Within GGA-PBEsol, the (001) surface of rock-salt TiN in Fm-3m (4.2 Å film) is found to have a theoretical electronic band gap of 0.0 eV. When bulk TiN (rock-salt (B1), Fm-3m) is measured, the band gap is 0 eV (a metal, no gap).